Computed values

Calculations on an O atom (neighbours In at 2.16 Å (which has 3 O), In at 2.20 Å (5 O), In at 2.21 Å (6 O), In at 2.44 Å (5 O); 2.79 Å from the defect) at an O vacancy with one H 3.3 Å away (charge 0; as H on metal; the missing O was bonded to 1 In and 2 Zn; the metals nearest to the vacant site are In at 2.0 Å, In at 2.0 Å, In at 2.6 Å, In at 2.7 Å and In at 3.8 Å) in amorphous ternary oxide containing indium and zinc in a mole ratio of 2 to 1 with HSE06 on r2SCAN geometries (remark: a learned potential made the glass; it may ionize in a larger cell; this form is never the stable one in HSE06) yield a net s spin on the atom (in its PAW sphere) of 0.005 electrons and a net p spin on the atom (in its PAW sphere) of 0.050 electrons.

Calculations on the dissociation of adsorbed COH into adsorbed OH and adsorbed carbon on the Si-terminated HfSi(210) surface (axis setting b < c < a) with harmonic transition-state theory on rev-vdW-DF2 (remark: this method missed its lab check on barriers; the surface itself rearranges) yield a log10 of the backward rate constant in s⁻¹ (300 °C, per site at unit coverages) of -2.7.

Calculations on an Ir interstitial in baddeleyite-type hafnia (charge 0, spin 1/2, about C1 symmetry, nucleus: O with 4 Hf at 2.06 to 2.38 Å, 2.54 Å from the atom with the most spin) with HSE06 hybrid DFT (remark: this charge is never the stable one) yield an isotropic ¹⁷O hyperfine coupling a of -9.04 MHz, an axial ¹⁷O hyperfine coupling b (A∥ = a + 2b) of -2.53 MHz, a quadrupole coupling eQVzz/h of ¹⁷O of -1.05 MHz, a field-gradient asymmetry η of 0.52, a net spin on the atom (in its Voronoi cell) of 0.017 electrons and a net s spin on the atom (in its PAW sphere) of 0.001 electrons.

Calculations on B replacing C adjacent to Cl replacing C in 4H-silicon carbide in P6_3mc (4H polytype, charge -1, spin 1/2, on the hexagonal site of C and the quasi-cubic site of C, about C1 symmetry) with DD-PBE0 on HSE06 geometries yield a net spin on all the B atoms of 0.00 electrons, a net spin on all the C atoms of 0.31 electrons, a net spin on all the Cl atoms of 0.02 electrons and a net spin on all the Si atoms of 0.67 electrons.

Calculations on one P atom filling a monovacancy 4.4 Å beneath the Ru(10-11) surface with RPBE on rescaled rev-vdW-DF2 geometries (remark: the same calculation in rev-vdW-DF2 missed its lab check on pure metals) yield a substitution energy (P taken from gaseous PH3 minus 3/2 H2, Ru returned to solid Ru) of 0.65 eV.

Calculations on the aqueous cleavage of the Si-O bond of SiF3-OSiH3 (a cluster model of SiO2) by OH⁻ (4 further explicit waters, etchant at 1 mol/L, associative path) with ωB97M-V/SMD//B3LYP-D4 (remark: this method missed its lab check; no saddle was found, so a constrained structure stands in for it; in ωB97M-V/SMD it lies below a neighboring minimum, so is no barrier from that side) yield a Gibbs energy of the first transition state relative to the separated reactants (Si-O forms and H transfer, 25 °C) of 29.0 kJ/mol.

Calculations on the ligand transfer O* + BBr3 → O-BBr2* + Br*, which hands Br to a top Zr atom (originally bonded to 6 O) on bare m-ZrO2(-111) surface (1.33 nm² cell) with ωB97M-V//r2SCAN+rVV10 (remark: not checked against measurements; the ligand ends on another atom) yield a reaction energy (from the separated reactants to the product) of -3.53 eV.

With HSE06 ΔSCF, we obtain for a Si atom (bonded to 3 O at 1.63 to 1.64 Å and 1 Si at 2.32 Å; bonded to the added O; 0.3 Å into the Si from the interface) at a regular Si-Si bond with added O (charge 0; 1.5 Å into the Si from the interface) in a stack of SiO2 on Si(001) (model 3) (remark: atoms' shifts narrowly missed their lab check; one small model of the interface; the frozen core made Si's shifts 12% too large in test molecules) a core-level Si 2p binding-energy shift (relative to the mean line inside the Si without the defect) of 2.65 eV.

Calculations on the reaction CH3* + H* → CH4(g) (recombinative desorption) at facing atoms of two dimer rows (Ge-CH3 and Sn-H) on otherwise bare Ge(001)-(2×1) (2.56 nm² cell) with r2SCAN+rVV10 yield a C-H distance at the transition state (a bond that the reaction forms) of 1.64 Å, a Ge-C distance at the transition state (a bond that the reaction breaks) of 2.43 Å, a Sn-H distance at the transition state (a bond that the reaction breaks) of 1.90 Å and a lower bound on the transition state's imaginary frequency of 1019 cm-1.

Calculations on an extra iridium atom in a bond-switched, ordinary-density glassy SiO2 model (charge -1, mean over cells' lowest sites) with r2SCAN meta-GGA (remark: this method missed its lab check; the glass is a bond-switching model) yield a distance from Ir to its nearest atom of 1.98 Å.

Calculations on the reaction Si-O + HF → Si-F + H-O of one molecule with one Si-O bond in amorphous La2Si2O7 (at one 1.61 Å bond picked for a low transition state, with the attacked Si bonded to 4 O, and the leaving O to 1 Si and 2 La at angles of 121° and 125° to the bond, at the transition state) with r2SCAN+rVV10 (remark: a learned potential made the glass; other bonds change too; the attacked bond doesn't fully break) yield a Bader charge of the attacked Si of 3.21 e, a Bader charge of the leaving O of -1.53 e, a Bader charge of the molecule's F of -0.81 e and a Bader charge of the transferred H of 0.69 e.

Calculations on gaseous TaO(NH2)2 (name: diamidooxotantalum) with G0W0@ωB97X-D3(BJ)//ωB97X-D3(BJ) (remark: not checked against measurements) yield a binding energy of occupied level 1 (counted from the highest, with levels of like energy grouped) of 7.5 eV, a binding energy of occupied level 2 (counted from the highest, with levels of like energy grouped) of 10.2 eV, a binding energy of occupied level 3 (counted from the highest, with levels of like energy grouped) of 10.8 eV, a binding energy of occupied level 4 (counted from the highest, with levels of like energy grouped) of 11.0 eV, a binding energy of occupied level 5 (counted from the highest, with levels of like energy grouped) of 11.5 eV and a binding energy of occupied level 6 (counted from the highest, with levels of like energy grouped) of 11.5 eV.

With HSE06 ΔSCF, we obtain for a Hf atom (bonded to 6 O at 2.04 to 2.24 Å; 3.4 Å from the defect's centre; at the interface) at an O vacancy with added N (charge +3; spin moment 2 μB; 0.1 Å into the amorphous HfO2 from the interface) in a stack of amorphous HfO2 film on amorphous InGa3Zn2O8 (remark: atoms' shifts narrowly missed their lab check; one small model of the interface; the mean of any spin-split line; includes a wider rearrangement of the stack; atoms move off their sites; the frozen core made Hf's shifts 21% too large in test molecules) a core-level Hf 4f binding-energy shift (relative to the same atom without the defect) of 0.83 eV.

Calculations on the gas-phase dissociative electron attachment e⁻ + Co(EtCp)F → Co(EtCp)⁻ + F with B2GP-PLYP-D3(BJ)//ωB97X-D3(BJ) (remark: not checked against measurements) yield a thermochemical threshold energy at 0 K of 4.31 eV.

Calculations on extra O atom at an interstitial site near the amorphous HfO2/amorphous In3GaZn2O8 interface (4.3 Å into the amorphous In3GaZn2O8 from interface 2, bonded to 2 In + 2 Zn at charge +2, bonded to 3 In + 1 Zn at charge -2) with HISS (remark: one site in one model; a metastable level in HSE06; the defect moves or rebonds away from this site; the same calculation in HSE06 missed its lab check) yield a transition level above valence band of amorphous In3GaZn2O8 (+1/0) of 1.84 eV.

With transition-state theory on rev-vdW-DF2//r2SCAN+rVV10, we obtain for the reaction O-H* + Ni(iPr-amd)2 → O-Ni(iPr-amd)* + HiPr-amd (first ligand exchange; iPr-amd = N,N'-diisopropylacetamidinato) on hydroxylated alpha-Al2O3 (0001) surface with 15.3 bridging OH groups per square nanometre (1.37 nm² cell) (remark: r2SCAN+rVV10 missed its lab check on barriers; a higher saddle may lie on the way; a spin crossing wasn't calculated; crowded by its periodic images; the products lie above the transition state) a log10 of the rate constant of crossing the barrier in s⁻¹ (from the adsorbed state, 100 °C) of -3.6, a log10 of the rate constant of crossing the barrier in s⁻¹ (from the adsorbed state, 200 °C) of -0.1, a log10 of the rate constant of crossing the barrier in s⁻¹ (from the adsorbed state, 300 °C) of 2.3 and a log10 of the rate constant of crossing the barrier in s⁻¹ (from the adsorbed state, 400 °C) of 3.9.